DFT results

When Co7Pd3 (P-6m2) is calculated with r²SCAN+rVV10, the near-Fermi-level density of states (DOS, window half-width ≈ 0.4 eV) is 0.855 states/eV per atom, the spin polarisation in the vicinity of the Fermi level is -67.81 % and the maximum spin magnetic moment on a single atom is 2.076 Bohr magnetons.
We ran r²SCAN+D3(BJ) on an As-for-Te substitution (AsTe) (site 2 of 4) in TaWS2Te2 (P3m1) (1-in-12 replacement) (remark: doubtful: the average over energy may be far from the value at the Fermi level itself, and can even change the other way) and found that its near-Fermi-level density of states (DOS, window half-width ≈ 0.4 eV) is 0.494 states/eV per atom.